BeEuO5Sm2 (#14) by DFT (r2SCAN) (remark: 4f levels left out; 4f moments left out) → bandgap pressure coefficient αP -3.2 meV/GPa, calculated change in band gap per unit volumetric strain 0.48 eV, calculated direct band gap deformation potential ∂Eg,dir/∂ln V 0.45 eV, logarithmic volume derivative of the magnetic moment 0.01, bulk modulus B 151 GPa
Hg2SnS2Br2 (P21/c) by r2SCAN+rVV10 → bandgap pressure coefficient αP -52.4 meV/GPa, calculated change in band gap per unit volumetric strain 1.25 eV, calculated direct band gap deformation potential ∂Eg,dir/∂ln V 1.22 eV, bulk modulus B 23.8 GPa